Simulation summary

With HSE06, we obtain for Al-site Li (Li_Al) in corundum (aluminum oxide) (overall spin moment 2 μB when the defect charge is +2, 1 μB when it is +1) (remark: such values missed their lab check) an effective phonon energy at charge +2, +2/+1 configuration coordinate of 58 meV, a structural relaxation energy of the q = +1 state from the atomic positions of the q = +2 state of 1.41 eV, a Huang–Rhys S of the final charge state +1 after a vertical transition at the geometry of charge state +2 of 19 and an effective phonon energy at charge +1, +2/+1 configuration coordinate of 67 meV.
With HSE06, we obtain for Ti-site Ru (Ru_Ti) in rutile titanium dioxide [P4₂/mnm] (overall spin moment 1 μB when the defect charge is +3, 2 μB when it is +2) (remark: depends on the cell's size; such values missed their lab check) an effective phonon energy at charge +3, +3/+2 configuration coordinate of 33 meV, a structural relaxation energy of the q = +2 state from the atomic positions of the q = +3 state of 0.82 eV, a Huang–Rhys S of the final charge state +2 after a vertical transition at the geometry of charge state +3 of 19, an effective phonon energy at charge +2, +3/+2 configuration coordinate of 36 meV and an emission linewidth at 0 K for electron capture by the +3 charge state of 0.46 eV.